DFT results

r2SCAN gives PbZnSeTe [P3m1] (remark: doubtful: it includes the strain energy of another functional's geometry) an E_f of -0.47 eV atom⁻¹.
PBEsol predicts that ordered Zr0.5Ti0.5O2 [Pmn21] (+1% biaxial strain in the (001) plane) has a maximum first-shell O–neighbour separation r_max of 2.090 Å and a strain perpendicular to the (001) plane of -1.614 %.
LDA predicts that CsBa2PI2 [P-6m2] has an a-axis lattice constant of 4.581 Å, a unit cell dimension c of 13.44 Å, a ρ of 4.706 g cm⁻³, an average nearest-neighbor distance of 3.395 Å, a minimum first-shell distance around P of 3.163 Å and a maximum first-shell P–neighbour separation r_max of 3.163 Å.
PBE gives BaSr2Hf3O9 [P-3m1] a lowest optical phonon frequency at Γ (imaginary shown as negative) of -111.8 cm-1.